DFT results

Compound; Symmetry; System; Method; Result
MgTe; Fm-3m; temperature: 600, bands: hse06, carriers: electrons, doping: 19; AMSET without the carriers' screening of phonons (r2SCAN's bands fitted to HSE06's, with spin-orbit coupling); "AMSET electron drift mobility at T = 600 K 45 cm²/(V s); electron drift mobility along the second-best axis at T = 600 K from AMSET 45 cm²/(V s); fraction of electron scattering due to polar phonons in the pure crystal at 600 K 98 %; polar optical phonon scattering rate of electrons in the pure crystal at 600 K 165.7 per ps; AMSET carrier mobility at an n-type doping level of 10¹⁹ cm⁻³ and T = 600 K 42 cm²/(V s); AMSET n-type conductivity at 600 K for n = 10¹⁹ cm⁻³ 67 S/cm"
Li-Th-Rh compound LiThRh₂; P4/mmm; -; DFT-PBEsol; "density ρ 11.00 g/cm^3; energy relative to competing phases -78 meV per atom; DOS(E_F) 0.32 per eV per atom"